DFT results

Holes in MgO2 (space group Pa-3) was studied in HSE06 with spin–orbit coupling, where its absolute Seebeck coefficient S(T = 600 K) at doping level N = 1e+18 cm⁻³ equals 841 uV/K, its absolute Seebeck coefficient S(T = 600 K) at doping level N = 1e+19 cm⁻³ equals 643 uV/K, its absolute Seebeck coefficient S(T = 600 K) at doping level N = 1e+20 cm⁻³ equals 444 uV/K and its absolute Seebeck coefficient S(T = 600 K) at doping level N = 1e+21 cm⁻³ equals 248 uV/K.
Within HSE06 with spin–orbit coupling, holes in Cd2UO5 (space group C2/c) is found to have an absolute Seebeck coefficient S(T = 600 K) at doping level N = 1e+18 cm⁻³ of 747 uV/K, an absolute Seebeck coefficient S(T = 600 K) at doping level N = 1e+19 cm⁻³ of 549 uV/K, an absolute Seebeck coefficient S(T = 600 K) at doping level N = 1e+20 cm⁻³ of 351 uV/K and an absolute Seebeck coefficient S(T = 600 K) at doping level N = 1e+21 cm⁻³ of 152 uV/K.